Q: What does PBEsol+D3 give for C3H20N4O10 (space group Fmm2) (at 4 GPa)?
A: The conduction-band effective mass is 1.73 m₀.

Q: What does DFT (r2SCAN) give for monoclinic Bi2Te3O10 (space group C2/c)?
A: The conduction-band effective mass is 2.47 m₀.

Task: estimate the hybrid DFT (HSE06) result for CoSb2-type IrN2 (uniaxially strained by +1% along [010], zero transverse strain).
Answer: conduction-band effective mass 1.43 m₀

Task: estimate the DFT-PBEsol result for hexagonal SrNiO3 (space group P63mc) (-2.25% (11-20) biaxial strain) (remark: doubtful).
Answer: conduction-band effective mass 1.28 m₀

Task: estimate the vdW-DF2 result for tetragonal LaLuAl2O6 (space group P4/mmm) (at 3 gigapascals).
Answer: conduction-band effective mass 0.67 m₀

Q: What does DFT (LDA) give for triclinic C10H15N3O8 (space group P1)?
A: The conduction-band effective mass is 4.25 m₀.

Q: What does DFT (r2SCAN) give for monoclinic Cd3Zn2STe4 (space group Cm)?
A: The conduction-band effective mass is 0.11 m₀.

Task: estimate the SCAN result for rhombohedral Sn3PtS7Te (space group R3m).
Answer: conduction-band effective mass 0.58 m₀

Task: estimate the rev-vdW-DF2 result for trigonal ordered In0.25Ga0.75P (space group P3m1) (-1% (10-10) biaxial strain).
Answer: conduction-band effective mass 0.16 m₀

Q: What does DFT-PBEsol give for ScAl4N5 (space group Immm) (-1.2% biaxial strain in the (001) plane)?
A: The conduction-band effective mass is 0.47 m₀.

Q: What does rev-vdW-DF2 give for rhombohedral BaIn2O4 (space group R-3m) (under +5.4% shear between [1-100] and [11-20])?
A: The conduction-band effective mass is 0.37 m₀.

Task: estimate the DFT-PBEsol result for monoclinic FrK2AgAu2Bi2 (space group C2/m).
Answer: conduction-band effective mass 0.16 m₀

Task: estimate the rVV10 result for orthorhombic C4H4I2ZnN2 (space group Imma) (at 1.5 gigapascals).
Answer: conduction-band effective mass 1.15 m₀

Task: estimate the hybrid DFT (HSE06) result for rhombohedral ordered AlAs0.75Sb0.25 (space group R3m) (-2% [0001] uniaxial strain).
Answer: conduction-band effective mass 0.32 m₀

Task: estimate the DFT (r2SCAN) result for orthorhombic Mg2Cd3Se4Te (space group Imm2).
Answer: conduction-band effective mass 0.15 m₀

Task: estimate the TASK result for hexagonal LaSH (space group P-6m2) (at 9 gigapascals).
Answer: conduction-band effective mass 0.41 m₀